| compound | system | functional | remark | result |
|---|---|---|---|---|
| bare Ge(100), with buckled dimers (p(2×2)) | Mo atom (in C5MoO5; bonded to 5 C, and to 2 Ge of the surface) of reacted Mo(CO)6 (split into C5MoO5 (on Ge) and CO (on Ge)), coverage 0.78 per nm² | r²SCAN+rVV10 | other products may be lower | shortest bond length Mo-C 2.00 Å; longest bond length Mo-C 2.07 Å; shortest bond length Mo-Ge (to the surface) 2.73 Å; longest bond length Mo-Ge (to the surface) 2.84 Å; height above the adsorbate-free surface's top heavy atom 2.0 Å |
| bare W(110) | Mo atom (in C5MoO5; bonded to 5 C, and to 4 W of the surface) of the adsorbed product of the step Mo(CO)6 → Mo(CO)5* + CO*, coverage 0.88 per nm² | r²SCAN+rVV10 | the product may have lower forms | shortest bond length Mo-C 2.03 Å; longest bond length Mo-C 2.22 Å; shortest bond length Mo-W (to the surface) 2.72 Å; longest bond length Mo-W (to the surface) 3.37 Å; height above the adsorbate-free surface's top heavy atom 2.2 Å |
| adsorbate-free Mo(110) | Mo atom (in C5MoO5; bonded to 5 C, and to 2 Mo of the surface) of the adsorbed product of the step Mo(CO)6 → Mo(CO)5* + CO*, adsorbed at an areal density of 0.89/nm² | r²SCAN+rVV10 | the product may have lower forms | shortest bond length Mo-C 2.04 Å; longest bond length Mo-C 2.23 Å; shortest bond length Mo-Mo (to the surface) 2.63 Å; longest bond length Mo-Mo (to the surface) 2.73 Å; height above the adsorbate-free surface's top heavy atom 2.1 Å |